Computed values

cubic CoCu4Nb (F-43m), +1.5% biaxial strain in the (001) plane | HSEsol | volume 12.2 Å³/atom